DFT results

ZrPtS₂Se₂ (space group P3m1, trigonal), +1.5% shear, axes [0001] and [1-100] by PBE+D3(BJ) → strain energy 0.151 meV atom⁻¹, shear component of the stress tensor 0.143 GPa